Simulation summary

An O atom (bonded to 3 In and 1 Zn; 3.91 Å from the defect) at an O vacancy holding two H (charge +2; as one H on metal and a hydroxyl; the missing O was bonded to 3 In and 1 Ga; nearest metals In at 2.1 Å, In at 2.2 Å, Ga at 2.4 Å, In at 2.4 Å and Ga at 3.7 Å) in amorphous phase of In-Ga-Zn-O with 3:2:1 cation stoichiometry was studied in DFT (r2SCAN) (remark: such values missed their lab check; a learned potential made the glass), where its C_Q(¹⁷O) equals 2.72 MHz and its quadrupole asymmetry parameter η equals 0.71.